r2SCAN meta-GGA run on monoclinic ordered Sr0.5Ca0.5Cd2P2 (C2/m), neutral vacancy on the P sublattice (VP) (next to 2 Ca, 4 Cd and 1 Sr), 30-atom host supercell finished: avg. 1NN radial relaxation around the defect (+ outward, − inward) = -0.073 Å, largest displacement magnitude among host-lattice atoms = 0.358 Å
PBE+D3(BJ) run on orthorhombic ordered Ta0.75Nb0.25S2 (Pmm2), neutral vacancy on the Ta sublattice (VTa) (site 3 of 3), 24-atom host supercell finished: avg. 1NN radial relaxation around the defect (+ outward, − inward) = 0.019 Å, largest displacement magnitude among host-lattice atoms = 0.079 Å
r2SCAN meta-GGA run on trigonal ordered InAs0.5Sb0.5 (P3m1), neutral As-on-Sb antisite (AsSb), 36-atom host supercell finished: avg. 1NN radial relaxation around the defect (+ outward, − inward) = -0.133 Å, largest displacement magnitude among host-lattice atoms = 0.146 Å
r2SCAN meta-GGA run on rock-salt SnSb, neutral Sb-on-Sn antisite (SbSn), 32-atom host supercell finished: avg. 1NN radial relaxation around the defect (+ outward, − inward) = 0.005 Å, largest displacement magnitude among host-lattice atoms = 0.005 Å
DFT (PBEsol) run on GeSi3 (Pmn21), neutral Ge vacancy, under +1.5% of biaxial strain in the (001) plane, 32-atom cell finished: avg. 1NN radial relaxation around the defect (+ outward, − inward) = -0.209 Å, largest displacement magnitude among host-lattice atoms = 0.252 Å
DFT (PBEsol) run on half-Heusler ScAuSn (F-43m), neutral Sn-on-Sc antisite, 24-atom cell finished: avg. 1NN radial relaxation around the defect (+ outward, − inward) = 0.041 Å, largest displacement magnitude among host-lattice atoms = 0.041 Å
r2SCAN meta-GGA run on tetragonal ordered Hf0.25Zr0.5Ti0.25O2 (I-4), neutral vacancy on the Zr sublattice (VZr) (4-fold site), 24-atom host supercell finished: avg. 1NN radial relaxation around the defect (+ outward, − inward) = 0.378 Å, largest displacement magnitude among host-lattice atoms = 0.476 Å
DFT (PBE) run on rhombohedral TaCu (R-3m), neutral Cu-on-Ta antisite (CuTa), 32-atom host supercell finished: avg. 1NN radial relaxation around the defect (+ outward, − inward) = -0.025 Å, largest displacement magnitude among host-lattice atoms = 0.061 Å